Simulation summary

Task: estimate the HSE06+D3 result for α-CdP₂.
Answer: energy of formation -0.1 eV per atom

Task: estimate the DFT-r2SCAN result for Ca₂Zn₇ [R-3m].
Answer: energy of formation -0.3 eV per atom

Q: What does r2SCAN+DMFT at 600 K with a fixed double counting give for Co₅GaMn₆ [Cmmm] (double counting: fixed, kelvin: 600)?
A: The magnetic ions' share of the states at the poorer edge of the gap by DMFT, taken as 0 if there is no gap or a wide band sets it is 0.00 %.

Task: estimate the r2SCAN+D4 result for AuGeTe [Pbcn].
Answer: volume 26 Å³ per atom